Calculated properties

## amorphous In-Ga-Zn oxide (In:Ga:Zn = 2:3:1), O atom (bonded to 1 In and 2 Ga; 2.60 Å from the defect) at an O vacancy holding one H (charge +1; as H on metal; the missing O was bonded to 2 In and 2 Ga; nearest metals Ga at 1.9 Å, Ga at 2.2 Å, In at 2.4 Å, In at 2.4 Å and Zn at 3.5 Å)
HSE06 on r2SCAN geometries results
remark: such values missed their lab check; a learned potential made the glass
C_Q(¹⁷O): 4.38 MHz

## amorphous In-Ga-Zn oxide (In:Ga:Zn = 4:1:1), O atom (bonded to 4 In; 2.86 Å from the defect) at an O vacancy (charge +2; the missing O was bonded to 2 In and 1 Zn; nearest metals Zn at 1.9 Å, In at 1.9 Å, In at 2.3 Å, In at 3.1 Å and In at 3.2 Å)
DFT-r2SCAN results
remark: such values missed their lab check; a learned potential made the glass
C_Q(¹⁷O): 2.16 MHz
quadrupole asymmetry parameter η: 0.52

## amorphous In-Ga mixed oxide with a molar In-to-Ga ratio of 2:1, O atom (bonded to 2 In and 2 Ga at 1.90 to 2.30 Å), defect-free, quenched sample 5
DFT-r2SCAN results
remark: such values missed their lab check; a learned potential made the glass; the sign means little, as η is near 1
C_Q(¹⁷O): 1.97 MHz
quadrupole asymmetry parameter η: 0.95

## amorphous Ga-Zn mixed oxide with a molar Ga-to-Zn ratio of 1:1, O atom (bonded to 2 Ga and 1 Zn; 3.55 Å from the defect) at interstitial H (charge +1; as a hydroxyl; nearest metals Zn at 2.3 Å, Zn at 2.4 Å, Zn at 2.4 Å, Zn at 2.6 Å and Ga at 3.6 Å)
DFT-r2SCAN results
remark: such values missed their lab check; a learned potential made the glass
C_Q(¹⁷O): 4.14 MHz
quadrupole asymmetry parameter η: 0.27

## amorphous 2:1:3 indium-gallium-zinc oxide, O atom (bonded to 2 In and 2 Zn; 2.66 Å from the defect) at an O vacancy (charge +2; the missing O was bonded to 1 In and 3 Zn; nearest metals Zn at 1.9 Å, Zn at 2.1 Å, In at 2.5 Å, Zn at 2.6 Å and Zn at 3.1 Å)
DFT-r2SCAN results
remark: such values missed their lab check; a learned potential made the glass
C_Q(¹⁷O): -2.03 MHz
quadrupole asymmetry parameter η: 0.69

## amorphous In-Ga mixed oxide with a molar In-to-Ga ratio of 1:2, O atom (bonded to 2 In and 1 Ga; 2.52 Å from the defect) at an O vacancy with two H 3.5 and 4.1 Å away (charge 0; as two H on metals; the missing O was bonded to 1 In and 2 Ga; the metals nearest to the vacant site are Ga at 2.0 Å, In at 2.0 Å, Ga at 2.3 Å, In at 3.0 Å and In at 3.5 Å)
HSE06 on r2SCAN geometries results
remark: such values missed their lab check; a learned potential made the glass
C_Q(¹⁷O): 5.16 MHz

## Ga2O3 in the amorphous phase, O atom (bonded to 3 Ga; 2.69 Å from the defect) (the lower in coupling of 2 such) at an O vacancy (charge +2; the missing O was bonded to 3 Ga; nearest metals Ga at 1.9 Å, Ga at 2.4 Å, Ga at 2.7 Å, Ga at 3.0 Å and Ga at 3.2 Å)
DFT-r2SCAN results
remark: such values missed their lab check; a learned potential made the glass
C_Q(¹⁷O): 5.42 MHz
quadrupole asymmetry parameter η: 0.23

## amorphous Ga-Zn mixed oxide with a molar Ga-to-Zn ratio of 2:1, O atom (bonded to 2 Ga and 2 Zn; 2.54 Å from the defect) at an O vacancy (charge 0; the missing O was bonded to 2 Ga and 1 Zn; nearest metals Ga at 1.7 Å, Zn at 1.7 Å, Ga at 2.4 Å, Ga at 3.2 Å and Ga at 3.5 Å)
LAK on r2SCAN geometries results
remark: such values missed their lab check; a learned potential made the glass
C_Q(¹⁷O): 2.85 MHz